Relaxed structures from a DFT study of the gas-phase ligand exchange Mo((CH3)3CN)2(N(CH3)2)2 + BH3 → MoH((CH3)3CN)2(N(CH3)2) + BH2N(CH3)2

They can include metastable forms and fragments. Learned potentials proposed many of the starting structures.

The products' complex (1 B, 12 C, 33 H, 1 Mo and 4 N atoms, singlet), relaxed in ωB97X-D3(BJ):
51
pbc="F F F"
Mo -0.436 -0.31 0.29
C -2.664 2.222 -2.076
H -2.771 3.188 -2.595
H -3.454 2.144 -1.314
H -2.81 1.413 -2.808
C -1.28 2.107 -1.422
C -0.174 2.177 -2.483
H 0.813 2.058 -2.01
H -0.3 1.375 -3.227
H -0.201 3.145 -3.007
C -1.087 3.209 -0.373
H -0.099 3.11 0.099
H -1.163 4.205 -0.837
H -1.851 3.123 0.414
N -1.198 0.816 -0.766
C 1.655 1.898 2.639
H 0.966 2.646 2.219
H 1.107 1.321 3.399
H 2.494 2.421 3.126
C 2.173 0.966 1.536
C 2.901 1.769 0.449
H 3.794 2.264 0.862
H 3.219 1.104 -0.37
H 2.237 2.539 0.029
C 3.106 -0.098 2.133
H 3.466 -0.78 1.348
H 3.981 0.372 2.611
H 2.57 -0.692 2.889
N 1.032 0.309 0.945
C 0.407 -1.652 -2.352
H -0.513 -1.205 -2.742
H 1.237 -0.937 -2.479
H 0.632 -2.564 -2.933
N 0.23 -1.987 -0.933
C 1.466 -2.603 -0.429
H 1.641 -3.567 -0.936
H 2.324 -1.936 -0.601
H 1.395 -2.794 0.649
C -3.076 -1.903 0.657
H -3.349 -1.345 -0.247
H -3.624 -2.863 0.657
H -3.375 -1.317 1.539
N -1.628 -2.142 0.672
C -1.257 -2.805 1.926
H -0.17 -2.951 1.981
H -1.733 -3.799 1.992
H -1.565 -2.195 2.79
B -1.08 -2.846 -0.632
H -0.812 -4.022 -0.449
H -1.869 -2.669 -1.536
H -1.309 0.077 1.708

The reactants' complex (1 B, 12 C, 33 H, 1 Mo and 4 N atoms, singlet), relaxed in ωB97X-D3(BJ):
51
pbc="F F F"
Mo -0.349 -0.715 0.179
C -0.087 2.435 -1.902
H -0.299 3.389 -2.41
H 0.398 1.757 -2.621
H 0.617 2.627 -1.08
C -1.38 1.807 -1.365
C -2.016 2.711 -0.298
H -2.935 2.251 0.096
H -1.321 2.856 0.542
H -2.269 3.694 -0.725
C -2.369 1.561 -2.515
H -3.28 1.073 -2.137
H -2.652 2.511 -2.995
H -1.919 0.907 -3.277
N -1.081 0.539 -0.746
C 3.106 0.989 0.296
H 3.576 0.06 -0.061
H 2.572 1.453 -0.546
H 3.903 1.673 0.628
C 2.137 0.691 1.448
C 2.87 -0.036 2.585
H 3.696 0.581 2.973
H 2.177 -0.252 3.412
H 3.284 -0.991 2.225
C 1.5 1.986 1.969
H 0.758 1.758 2.75
H 2.267 2.654 2.393
H 0.985 2.515 1.154
N 1.082 -0.172 0.966
C 0.035 -1.679 -2.767
H -1.043 -1.48 -2.784
H 0.565 -0.801 -3.171
H 0.245 -2.551 -3.411
N 0.463 -1.95 -1.394
C 1.892 -2.271 -1.349
H 2.1 -3.165 -1.963
H 2.487 -1.428 -1.732
H 2.192 -2.475 -0.314
C -1.206 -1.608 2.891
H -0.139 -1.43 3.089
H -1.789 -1.228 3.752
H -1.362 -2.705 2.839
N -1.607 -0.938 1.671
C -3.035 -1.008 1.436
H -3.308 -0.395 0.566
H -3.592 -0.633 2.316
H -3.378 -2.045 1.24
B -0.44 -2.982 -0.642
H -0.449 -4.11 -1.071
H -1.574 -2.477 -0.671
H -0.028 -2.952 0.53

An intermediate (1 B, 12 C, 33 H, 1 Mo and 4 N atoms, singlet), relaxed in ωB97X-D3(BJ):
51
pbc="F F F"
Mo -0.393 0.338 0.013
C 1.246 -2.133 2.534
H 1.578 -3.096 2.954
H 2.102 -1.648 2.041
H 0.914 -1.485 3.36
C 0.103 -2.347 1.532
C -1.108 -2.988 2.224
H -1.46 -2.35 3.05
H -1.933 -3.115 1.506
H -0.845 -3.976 2.635
C 0.566 -3.218 0.356
H -0.243 -3.323 -0.383
H 0.856 -4.221 0.708
H 1.431 -2.759 -0.144
N -0.307 -1.056 1.026
C 3.33 -0.058 -0.5
H 3.436 0.626 0.356
H 2.983 -1.03 -0.121
H 4.318 -0.195 -0.967
C 2.324 0.507 -1.512
C 2.112 -0.475 -2.672
H 3.054 -0.631 -3.223
H 1.353 -0.09 -3.368
H 1.761 -1.447 -2.293
C 2.806 1.866 -2.041
H 3.773 1.762 -2.558
H 2.929 2.579 -1.211
H 2.073 2.282 -2.75
N 1.053 0.712 -0.855
C -3.442 0.554 -0.095
H -3.502 1.4 0.607
H -4.368 0.516 -0.694
H -3.359 -0.38 0.476
N -2.275 0.702 -0.97
C -2.313 1.979 -1.691
H -3.192 2.015 -2.359
H -1.408 2.085 -2.303
H -2.367 2.818 -0.98
C -1.289 1.727 2.536
H -1.562 0.681 2.735
H -2.212 2.339 2.579
H -0.629 2.074 3.356
N -0.62 1.839 1.257
C -0.16 3.184 0.981
H 0.509 3.544 1.788
H -1 3.904 0.908
H 0.398 3.212 0.035
B -1.905 -0.549 -1.833
H -0.735 -0.906 -1.438
H -1.757 -0.276 -3.001
H -2.62 -1.494 -1.594
